Computed values

1. Ru2CuAl (space group Pmn21), (100) surface, 6.5 Å film: PW91 DOS within ~0.2 eV of EF 0.846 states/eV per atom
2. K2NiF4-type Ba2RuO4 (space group I4/mmm): SCAN DOS within ~0.2 eV of EF 0.558 states/eV per atom
3. Ag2Al3, (001) thin film, thickness ≈ 10 Å, indices referred to the ordered cell, Ga substituted for the outermost Al: PBE (remark: doubtful) DOS within ~0.2 eV of EF 0.440 states/eV per atom
4. orthorhombic GeNiPtSi (100) (space group Pmn21), 7.1 Å thick film: LDA DOS within ~0.2 eV of EF 0.444 states/eV per atom
5. tetragonal CoSi3Th (100) (space group I4mm), 8.3 Å thick film: r2SCAN+rVV10 DOS within ~0.2 eV of EF 0.347 states/eV per atom
6. tetragonal Al2NiRu (110) (space group P4/mmm), 8.4 Å thick film: r2SCAN DOS within ~0.2 eV of EF 0.470 states/eV per atom
7. gamma''-NbNi3 (100) (space group I4/mmm), 5.5 Å thick film: PBEsol DOS within ~0.2 eV of EF 1.209 states/eV per atom
8. trigonal Fe2Mn (0001) (space group P-3m1), 9.5 Å thick film: PBEsol (remark: doubtful) DOS within ~0.2 eV of EF 1.167 states/eV per atom, spin polarization near EF -11.63 %, highest spin magnetic moment among all atomic sites 2.705 μB